We ran r²SCAN+rVV10 on MgB36N36 (P-3m1) and found that its density is 1.88 g/cm³, its energy above competing phases is 35 meV/atom and its cohesive energy is 6.85 eV/atom.
When PbIn<sub>15</sub>O<sub>24</sub> (P1) is calculated with HSE06, the density is 7.27 g/cm³ and the energy above competing phases is 18 meV/atom.
When Ba<sub>2</sub>CeRuO<sub>6</sub> (Fm-3m) is calculated with r2SCAN, the density is 6.77 g/cm³, the energy above competing phases is -9 meV/atom and the cohesive energy is 5.89 eV/atom.
We ran r2SCAN on AcTiO<sub>3</sub> (I4/mcm) (spin polarization neglected) and found that its density is 8.41 g/cm³, its cohesive energy is 6.84 eV/atom and its states at Fermi level is 0.36 per eV per atom.
When Ca<sub>6</sub>NiCu<sub>5</sub>As<sub>6</sub> (P-62m) is calculated with HSE06, the density is 4.93 g/cm³.
We ran r²SCAN+rVV10 on monoclinic CuPTe₂ (C2/c, no. 15) and found that its density is 5.51 g/cm³, its cohesive energy is 3.17 eV/atom and its states at Fermi level is 0.023 per eV per atom.
We ran r2SCAN on SrAcS<sub>2</sub> (R-3m) and found that its density is 5.64 g/cm³, its energy above competing phases is 35 meV/atom, its cohesive energy is 5.15 eV/atom and its states at Fermi level is 0.37 per eV per atom.
When ordered Ga<sub>0.5</sub>Al<sub>1.5</sub>O<sub>3</sub> (R-3) is calculated with r2SCAN, the density is 4.49 g/cm³ and the cohesive energy is 5.92 eV/atom.
We ran HSE06+D3 on BiTi<sub>6</sub>S<sub>13</sub>Cl (R-3) and found that its density is 3.58 g/cm³ and its energy above competing phases is 119 meV/atom.
When Ir<sub>5</sub>Pt<sub>2</sub> (R-3m) is calculated with r2SCAN, the density is 22.09 g/cm³, the energy above competing phases is 17 meV/atom, the cohesive energy is 6.69 eV/atom and the states at Fermi level is 1.07 per eV per atom.
We ran r²SCAN+rVV10 on ordered BeTe<sub>0.25</sub>Se<sub>0.75</sub> (Pmn2<sub>1</sub>) and found that its density is 4.53 g/cm³, its energy above competing phases is 30 meV/atom and its cohesive energy is 4.06 eV/atom.
When Hf<sub>4</sub>Au<sub>2</sub>Zn (Cmmm) is calculated with r2SCAN, the density is 14.64 g/cm³, the energy above competing phases is 151 meV/atom, the cohesive energy is 5.15 eV/atom and the states at Fermi level is 0.93 per eV per atom.